2-atom W cluster on TiN(111), with a full layer of O in the places of the next N, and H on one O in three, most stable structure located, not reacted with the substrate by RPBE (remark: the same calculation in r2SCAN+rVV10 missed its lab check; rests on an intact structure that is metastable against reacting with the surface; an idealized termination) → E/atom above the bulk metal 4.76 eV, cohesive energy per atom of the adsorbed cluster, including its bonding to the surface, vs. free atoms (positive = bound) 2.90 eV
Cu5 supported on trimethylsilylated α-cristobalite SiO2(101) with OSiMe3 and OH surface densities of 2.4 and 2.4 nm⁻², respectively, most stable structure located, not reacted with the substrate by r²SCAN+rVV10 (remark: this method missed its lab check; may include a change of the surface itself; an atom lies within the surface) → E/atom above the bulk metal 1.88 eV, cohesive energy per atom of the adsorbed cluster, including its bonding to the surface, vs. free atoms (positive = bound) 2.26 eV, dissociation energy into adsorbed 3-atom and 2-atom clusters 1.48 eV
Ir_2 on bare Si(100)-p(2×2) featuring buckled surface dimers, no passivation, lowest energy found, reactions with the surface allowed by rev-vdW-DF2 (remark: the same calculation in r2SCAN+rVV10 missed its lab check; may include a change of the surface itself; an atom lies within the surface; it reacts with the surface, and a lower structure may well be missing) → E/atom above the bulk metal 0.59 eV, cohesive energy per atom of the adsorbed cluster, including its bonding to the surface, vs. free atoms (positive = bound) 7.12 eV
Al_3 on clean β-Si3N4(0001), most stable structure located, not reacted with the substrate by r²SCAN+rVV10 (remark: this method missed its lab check; the surface is metastable, as it has a lower form) → E/atom above the bulk metal -0.99 eV, cohesive energy per atom of the adsorbed cluster, including its bonding to the surface, vs. free atoms (positive = bound) 4.72 eV
Pd_5 on single-layer MoS2, most stable structure located, not reacted with the substrate by r²SCAN+rVV10 (remark: this method missed its lab check; this method wrongly makes the bulk metal magnetic) → E/atom above the bulk metal 1.53 eV
Ru_2 on bare Ge(100)-p(2×2) featuring buckled surface dimers, no passivation, lowest energy found, reactions with the surface allowed by DFT-PBEsol (remark: the same calculation in r2SCAN+rVV10 missed its lab check; an atom lies within the surface; it reacts with the surface, and a lower structure may well be missing) → E/atom above the bulk metal 1.41 eV, cohesive energy per atom of the adsorbed cluster, including its bonding to the surface, vs. free atoms (positive = bound) 6.36 eV
Pd_4 cluster adsorbed on W(110), most stable structure located, not reacted with the substrate by r²SCAN+rVV10 (remark: this method missed its lab check; this method wrongly makes the bulk metal magnetic) → E/atom above the bulk metal -0.70 eV
Ta_3 on single-layer WSe2, most stable structure located, not reacted with the substrate by rev-vdW-DF2 (remark: the same calculation in r2SCAN+rVV10 missed its lab check) → E/atom above the bulk metal 3.83 eV, cohesive energy per atom of the adsorbed cluster, including its bonding to the surface, vs. free atoms (positive = bound) 4.42 eV
Pd_6 cluster adsorbed on Co(0001), most stable structure located, not reacted with the substrate by r²SCAN+rVV10 (remark: this method missed its lab check; a larger cell may hold a lower, longer shape; this method wrongly makes the bulk metal magnetic) → E/atom above the bulk metal 0.08 eV
Ta_4/m-HfO2(-111) (clean surface), most stable structure located, not reacted with the substrate by DFT-PBEsol (remark: the same calculation in r2SCAN+rVV10 missed its lab check) → E/atom above the bulk metal 2.55 eV, cohesive energy per atom of the adsorbed cluster, including its bonding to the surface, vs. free atoms (positive = bound) 6.39 eV
Cu_6 on clean tetragonal W2N(001) (β-Mo2N structure), most stable structure located, not reacted with the substrate by r²SCAN+rVV10 (remark: this method missed its lab check; the slab's magnetism may be an artefact; the surface is metastable, as it has a lower form; the flat form isn't level) → E/atom above the bulk metal 0.14 eV, cohesive energy per atom of the adsorbed cluster, including its bonding to the surface, vs. free atoms (positive = bound) 3.99 eV, dissociation energy into adsorbed 4-atom and 2-atom clusters 0.92 eV, dissociation energy into adsorbed 3-atom and 3-atom clusters 0.63 eV
a 2-atom Co cluster on monolayer 1T-HfS2, lowest form found, unreacted with the surface by r²SCAN+rVV10 (remark: this method missed its lab check; rests on an intact structure that is metastable against reacting with the surface; the reference is hcp Co, though this method puts fcc lower) → E/atom above the bulk metal 1.57 eV
a 2-atom Ru cluster on bare monoclinic ZrO2(-111), lowest form found, unreacted with the surface by DFT-PBEsol (remark: the same calculation in r2SCAN+rVV10 missed its lab check) → E/atom above the bulk metal 3.50 eV, cohesive energy per atom of the adsorbed cluster, including its bonding to the surface, vs. free atoms (positive = bound) 4.27 eV
3-atom Pd cluster on Ru(0001), with a full layer of H in fcc hollows, lowest energy found, reactions with the surface allowed by RPBE (remark: the same calculation in r2SCAN+rVV10 missed its lab check; it reacts with the surface, and a lower structure may well be missing; this method wrongly makes the bulk metal magnetic) → E/atom above the bulk metal 0.31 eV
supported Ir_5 cluster on bare IrO2(110), most stable structure located, not reacted with the substrate by DFT-PBEsol (remark: the same calculation in r2SCAN+rVV10 missed its lab check; the thin slab distorts) → E/atom above the bulk metal 1.62 eV, cohesive energy per atom of the adsorbed cluster, including its bonding to the surface, vs. free atoms (positive = bound) 6.75 eV, dissociation energy into adsorbed 3-atom and 2-atom clusters 3.59 eV
Co_4 cluster adsorbed on Ti(0001), most stable structure located, not reacted with the substrate by DFT-PBEsol (remark: the same calculation in r2SCAN+rVV10 missed its lab check; the program warned about an electronic state; the slab's magnetism may be an artefact; its magnetic state differs between methods) → E/atom above the bulk metal -0.01 eV, cohesive energy per atom of the adsorbed cluster, including its bonding to the surface, vs. free atoms (positive = bound) 5.82 eV, dissociation energy into adsorbed 2-atom and 2-atom clusters 0.28 eV